First-principles data

crystal  symmetry  system  theory  remark  result
Au2AsPO8  C2  -  SevenNet-0 (machine-learned potential)  -  B_0 25 GPa
Hf-Pt-Pd-Zn compound HfPtPdZn  No. 119  -  r²SCAN-L  doubtful: it includes the strain energy of another functional's geometry  formation energy per atom -0.8 eV per atom
titanium niobium selenide TiNbSe₄  No. 10  +2% equibiaxial strain in (001)  HSE06+D3(BJ)  -  calculated electronic band gap 0.0 eV
Ru-Au compound RuAu₃  No. 65  -  optB86b-vdW  -  formation energy per atom 0.3 eV per atom
lanthanum platinum aluminum germanide LaPtAl₄Ge₂  No. 166  cell parameters taken from LaNiAl₄Ge₂  r2SCAN meta-GGA  -  avg. NN distance r_NN 2.581 Å; average of the 8 shortest interatomic distances from the Pt site 2.503 Å
sodium thorium arsenide Na₂ThAs₂  No. 164  +2.4% (112̄0) biaxial strain, out-of-plane dimension fixed  GGA-PBEsol  -  softest optical mode frequency at q = 0 (negative if unstable) 98.40 cm^-1
AlGaTe2  P4/mmm  -  PET-MAD-S 1.6 (machine-learned potential)  -  volume per atom 25 Å3/atom
wurtzite AlP  No. 186  under 3 GPa pressure  r2SCAN meta-GGA  -  volume change -3.051 %